Crystal  Space group  Method  Result
triclinic CuN₂O₆  No. 2  r2SCAN+rVV10  rms vibrational amplitude of copper along a single axis at T = 298 K 0.108 Å; rms vibrational amplitude of nitrogen along a single axis at T = 298 K 0.102 Å; rms vibrational amplitude of oxygen along a single axis at T = 298 K 0.120 Å
Mg2CdSe3  Cc  r2SCAN+rVV10  rms vibrational amplitude of magnesium along a single axis at T = 298 K 0.127 Å; rms vibrational amplitude of cadmium along a single axis at T = 298 K 0.138 Å; rms vibrational amplitude of selenium along a single axis at T = 298 K 0.119 Å
Mn2NbO3(PO4)  Cm  r2SCAN+U  rms vibrational amplitude of manganese along a single axis at T = 298 K 0.092 Å; rms vibrational amplitude of niobium along a single axis at T = 298 K 0.069 Å; rms vibrational amplitude of phosphorus along a single axis at T = 298 K 0.076 Å; rms vibrational amplitude of oxygen along a single axis at T = 298 K 0.101 Å
BaGa2GeSe6  P1  r2SCAN+rVV10  rms vibrational amplitude of barium along a single axis at T = 298 K 0.156 Å; rms vibrational amplitude of gallium along a single axis at T = 298 K 0.109 Å; rms vibrational amplitude of germanium along a single axis at T = 298 K 0.103 Å; rms vibrational amplitude of selenium along a single axis at T = 298 K 0.114 Å
monoclinic Zn₂K₂Si₈O₁₉  No. 5  r2SCAN  rms vibrational amplitude of potassium along a single axis at T = 298 K 0.131 Å; rms vibrational amplitude of zinc along a single axis at T = 298 K 0.089 Å; rms vibrational amplitude of silicon along a single axis at T = 298 K 0.079 Å; rms vibrational amplitude of oxygen along a single axis at T = 298 K 0.116 Å
monoclinic BAsO₃  No. 14  r2SCAN+rVV10  rms vibrational amplitude of boron along a single axis at T = 298 K 0.100 Å; rms vibrational amplitude of arsenic along a single axis at T = 298 K 0.097 Å; rms vibrational amplitude of oxygen along a single axis at T = 298 K 0.118 Å
orthorhombic ordered Hg₀.₅Cd₀.₅S  No. 33  r2SCAN+rVV10  rms vibrational amplitude of mercury along a single axis at T = 298 K 0.185 Å; rms vibrational amplitude of cadmium along a single axis at T = 298 K 0.148 Å; rms vibrational amplitude of sulfur along a single axis at T = 298 K 0.136 Å
rhombohedral MgTe  No. 160  r2SCAN+rVV10  rms vibrational amplitude of magnesium along a single axis at T = 298 K 0.145 Å; rms vibrational amplitude of tellurium along a single axis at T = 298 K 0.134 Å
rhombohedral Nb₂Ba₄TeO₁₂  No. 160  r2SCAN  rms vibrational amplitude of barium along a single axis at T = 298 K 0.083 Å; rms vibrational amplitude of niobium along a single axis at T = 298 K 0.064 Å; rms vibrational amplitude of tellurium along a single axis at T = 298 K 0.056 Å; rms vibrational amplitude of oxygen along a single axis at T = 298 K 0.091 Å
CdSnSbP  I212121  r2SCAN+rVV10  rms vibrational amplitude of cadmium along a single axis at T = 298 K 0.137 Å; rms vibrational amplitude of tin along a single axis at T = 298 K 0.110 Å; rms vibrational amplitude of antimony along a single axis at T = 298 K 0.114 Å; rms vibrational amplitude of phosphorus along a single axis at T = 298 K 0.111 Å
rhombohedral SnMn₂ZnO₆  No. 146  r2SCAN+U  rms vibrational amplitude of zinc along a single axis at T = 298 K 0.082 Å; rms vibrational amplitude of manganese along a single axis at T = 298 K 0.066 Å; rms vibrational amplitude of tin along a single axis at T = 298 K 0.062 Å; rms vibrational amplitude of oxygen along a single axis at T = 298 K 0.076 Å
In2GeSe  I-42d  r2SCAN+rVV10  rms vibrational amplitude of indium along a single axis at T = 298 K 0.125 Å; rms vibrational amplitude of germanium along a single axis at T = 298 K 0.119 Å; rms vibrational amplitude of selenium along a single axis at T = 298 K 0.111 Å
orthorhombic ZnCu₂SiSe₂S₂  No. 42  r2SCAN  rms vibrational amplitude of copper along a single axis at T = 298 K 0.121 Å; rms vibrational amplitude of zinc along a single axis at T = 298 K 0.109 Å; rms vibrational amplitude of silicon along a single axis at T = 298 K 0.084 Å; rms vibrational amplitude of selenium along a single axis at T = 298 K 0.091 Å; rms vibrational amplitude of sulfur along a single axis at T = 298 K 0.090 Å
HgCd2SeS2  Cmc21  r2SCAN+rVV10  rms vibrational amplitude of mercury along a single axis at T = 298 K 0.186 Å; rms vibrational amplitude of cadmium along a single axis at T = 298 K 0.146 Å; rms vibrational amplitude of selenium along a single axis at T = 298 K 0.140 Å; rms vibrational amplitude of sulfur along a single axis at T = 298 K 0.129 Å
monoclinic CdCu₂GeSe₃S  No. 8  r2SCAN  rms vibrational amplitude of copper along a single axis at T = 298 K 0.136 Å; rms vibrational amplitude of cadmium along a single axis at T = 298 K 0.128 Å; rms vibrational amplitude of germanium along a single axis at T = 298 K 0.093 Å; rms vibrational amplitude of selenium along a single axis at T = 298 K 0.103 Å; rms vibrational amplitude of sulfur along a single axis at T = 298 K 0.102 Å
tetragonal ordered Ga₀.₅Al₀.₅P  No. 115  r2SCAN  rms vibrational amplitude of gallium along a single axis at T = 298 K 0.083 Å; rms vibrational amplitude of aluminum along a single axis at T = 298 K 0.082 Å; rms vibrational amplitude of phosphorus along a single axis at T = 298 K 0.078 Å
Cr2ZrO8  Pmn21  r2SCAN  rms vibrational amplitude of chromium along a single axis at T = 298 K 0.123 Å; rms vibrational amplitude of zirconium along a single axis at T = 298 K 0.107 Å; rms vibrational amplitude of oxygen along a single axis at T = 298 K 0.178 Å
Mg2FeRuO6  R3  r2SCAN+U  rms vibrational amplitude of magnesium along a single axis at T = 298 K 0.071 Å; rms vibrational amplitude of iron along a single axis at T = 298 K 0.063 Å; rms vibrational amplitude of ruthenium along a single axis at T = 298 K 0.052 Å; rms vibrational amplitude of oxygen along a single axis at T = 298 K 0.070 Å
orthorhombic SnAg₂SrSe₄  No. 23  r2SCAN+rVV10  rms vibrational amplitude of silver along a single axis at T = 298 K 0.174 Å; rms vibrational amplitude of strontium along a single axis at T = 298 K 0.143 Å; rms vibrational amplitude of tin along a single axis at T = 298 K 0.111 Å; rms vibrational amplitude of selenium along a single axis at T = 298 K 0.126 Å
monoclinic Ga₃AsSe₃  No. 8  r2SCAN+rVV10  rms vibrational amplitude of gallium along a single axis at T = 298 K 0.103 Å; rms vibrational amplitude of arsenic along a single axis at T = 298 K 0.093 Å; rms vibrational amplitude of selenium along a single axis at T = 298 K 0.107 Å
monoclinic Zn₃Se₂S  No. 9  r2SCAN  rms vibrational amplitude of zinc along a single axis at T = 298 K 0.108 Å; rms vibrational amplitude of selenium along a single axis at T = 298 K 0.093 Å; rms vibrational amplitude of sulfur along a single axis at T = 298 K 0.092 Å
trigonal Cd₃Te₂S  No. 156  r2SCAN+rVV10  rms vibrational amplitude of cadmium along a single axis at T = 298 K 0.155 Å; rms vibrational amplitude of tellurium along a single axis at T = 298 K 0.139 Å; rms vibrational amplitude of sulfur along a single axis at T = 298 K 0.124 Å
rhombohedral InZnF₆  No. 148  r2SCAN  rms vibrational amplitude of zinc along a single axis at T = 298 K 0.093 Å; rms vibrational amplitude of indium along a single axis at T = 298 K 0.097 Å; rms vibrational amplitude of fluorine along a single axis at T = 298 K 0.129 Å
monoclinic RhF₄  No. 14  r2SCAN+rVV10  rms vibrational amplitude of rhodium along a single axis at T = 298 K 0.084 Å; rms vibrational amplitude of fluorine along a single axis at T = 298 K 0.118 Å